Computed values

* TiN(100) slab, initially bare, with H surface coverage of 11.2 atoms per square nanometre, removal of one surface atom as NH3(g), periodic surface cell, 0.71 nm² in area: RPBE//r2SCAN+rVV10 (remark: not checked against measurements; a rebuilt layer, which a real surface needn't reach; an upper bound) removal energy at the easiest site found, with any ligands taken from the surface 0.55 eV
* AlH(CH3)2I* fragmentation step giving AlH(CH3)I* + CH3* on an Al3Sc(111) slab with an Al/Sc mixed termination: RPBE//rev-vdW-DF2 (remark: only an estimate, as no saddle converged; further bonds break past the saddle) activation energy from the adsorbed reactant 1.05 eV